compound, space group, case, functional, remark, result
Hf₂MoPd, "P4/mmm, #123", -, revTPSS, -, average volume per atom 17.7 Å³/atom
CdZn₇S₆Se₂, "P3m1, #156", -, PET-OMAD-S (machine-learned potential), -, ΔHf -0.75 eV atom⁻¹
Zn₄Se₃S, "P4̄3m, #215", -, PET-MAD-S 1.6 (machine-learned potential), -, "lattice thermal conductivity (κxx + κyy + κzz)/3 at 300 K 18.61 W m-1 K-1; isotopically pure lattice thermal conductivity κ_pure at 300 K, averaged over x, y and z 19.50 W m-1 K-1"
CaCdSn₃O₈, "Cm, #8", -, DFT-r2SCAN, without LO-TO splitting, top zone-centre optical mode 637 cm^-1
BaCdCu2Zn, I-4m2, -, DFT-PBEsol, doubtful: it relaxed to a cell whose proportions differ from the given one's by over 8%, incompressibility 56 GPa
Ru2ZrGe, P4/mmm, -, r2SCAN+D3(BJ), -, average volume per atom 15.0 Å³/atom
Sr₄GeS₅, "I4, #79", pressure: 4 GPa, PET-OMat-S (machine-learned potential), -, min. optical phonon freq. at Γ (imag. as negative) 61.56 cm^-1
Cd₂InN, "R3̄m, #166", -, HSE03, -, computed band gap 0.00 eV
Mg4GeSe2S3, Cm, -, DFT-HSE06, -, computed band gap 1.50 eV
NbTaCo, "Imma, #74", -, MACE-MPA-0 (machine-learned potential), -, min. optical phonon freq. at Γ (imag. as negative) 44.26 cm^-1
Ti₃Au, "P4/mmm, #123", in the unit cell of Ti₃Cu, MACE-MPA-0 (machine-learned potential), without LO-TO splitting, top zone-centre optical mode 303 cm^-1
HfZrSi2As2, P4mm, -, HSE12s, doubtful, DOS within ~0.2 eV of EF 0.260 states/eV per atom
CaPbMo₂O₈, "I4̄, #82", -, DFT-r2SCAN, -, average volume per atom 14.0 Å³/atom
HfAuIn, "Cmcm, #63", -, DFT-PBEsol, -, DOS within ~0.2 eV of EF 0.405 states/eV per atom; energy relative to the F4̄3m phase 94.77 meV per atom
La₃YIn₄O₁₂, "Pm, #6", -, DFT-PBEsol, -, static εr 25.9
Pd8B3C, P422, -, DFT-HSE06, -, computed band gap 0.00 eV